Compound  Theory  Electronic permittivity by r2SCAN
defect chalcopyrite ZnGa2S4  r²SCAN  5.49